DFT (r2SCAN) run on IrNiHf in Cmcm finished: calculated E_gap with SO coupling = 0.00 eV
r2SCAN shifted to the HSE06 gap run on Ru2BaO6 in P-31m finished: calculated absorption onset relative to the band gap = 0.17 eV, E_onset (direct absorption, α = 10/μm) = 2.74 eV, direct contribution to the absorption coefficient at 589 nm = 0.00 per μm, maximum theoretical PV efficiency for a 0.5-micrometer-thick absorber (direct absorption only) = 13.7 %
DFT (r2SCAN) run on TiLaF7 in P21/c finished: ⟨q_Bader⟩(La) = 2.44 e, ⟨q_Bader⟩(Ti) = 2.57 e, ⟨q_Bader⟩(F) = -0.72 e
DFT (r2SCAN) run on Ag2La5C2 in Pbam finished: enthalpy of formation = -0.26 eV/atom
hybrid DFT (HSE06) run on TaNpO5 in C2/c finished: calculated energy band gap = 3.34 eV
DFT (r2SCAN) run on LiGeSbO5 in C2/c finished: ⟨q_Bader⟩(Li) = 0.93 e, ⟨q_Bader⟩(Ge) = 2.50 e, ⟨q_Bader⟩(Sb) = 3.15 e, ⟨q_Bader⟩(O) = -1.32 e
DFT (r2SCAN) run on Heusler InAg2Y finished: reflectance at 450 nm = 50 %, reflectance at 550 nm = 61 %, reflectance at 633 nm = 57 %, reflectance at 650 nm = 56 %
DFT (r2SCAN) run on FeZrHf2 in Cmcm finished: enthalpy of formation = -0.02 eV/atom